First-principles data

With DFT (PBEsol), we obtain for Au1 Co3 (space group Pm-3m, cubic) a density of states within about 0.2 eV of the Fermi level of 1.060 states/eV per atom, a mean Fermi velocity of 3.450 10⁵ m/s, a spin polarisation near the Fermi level of -74.49 %, a shear modulus (Hill average) of 107.1 GPa, a Young's modulus (Hill average) of 275.3 GPa and an elastic constant C11 of 311.3 GPa.
Calculations on the (001) surface of eta-AuSn4 (space group Ccce) (6.6 Å film) with DFT (r2SCAN) yield a density of states within about 0.2 eV of the Fermi level of 0.376 states/eV per atom.
Calculations on the (100) surface of PtPdGeSi (space group Pmn21) (3.6 Å film) with DFT-LDA yield a density of states within about 0.2 eV of the Fermi level of 0.600 states/eV per atom.
Calculations on the (10-10) surface of hcp Ag (space group P63/mmc) (9.9 Å film) with revPBE yield a density of states within about 0.2 eV of the Fermi level of 0.282 states/eV per atom.
With DFT (PBEsol), we obtain for a (100) film of AgCuIn4 (about 10 Å thick, with Al for the outermost In) a density of states within about 0.2 eV of the Fermi level of 0.310 states/eV per atom.
With DFT (PBE), we obtain for the (11-20) surface of PtCoOSe (space group R3m) (9.4 Å film) a density of states within about 0.2 eV of the Fermi level of 0.820 states/eV per atom.
Calculations on Co1 Ni1 Si2 (001) (space group P21, monoclinic) (13.3 Å film) with DFT (PBE) yield a density of states within about 0.2 eV of the Fermi level of 0.481 states/eV per atom.
With DFT (PBE), we obtain for the (10-10) surface of WMoC2 (space group P-3m1) (5.1 Å film) a density of states within about 0.2 eV of the Fermi level of 0.721 states/eV per atom.